DFT results

A surface Ge atom (bonded to Cl and 2 Ge, and to O of the adsorbate; 1.7 Å below the adsorbate-free surface's top heavy atom) beside reacted RuO4 (inserted into a surface bond) on Ge(100)-(2×1), with one Cl on each dimer atom (coverage 0.78 per nm²) was studied in r2SCAN+rVV10 (remark: other products may be lower), where its d(Ge–Cl) equals 2.14 angstrom, its minimum Ge–Ge bond length equals 2.46 angstrom, its length of the longest germanium–germanium bond equals 2.52 angstrom and its substrate–adsorbate bond distance d(Ge–O) equals 1.84 angstrom.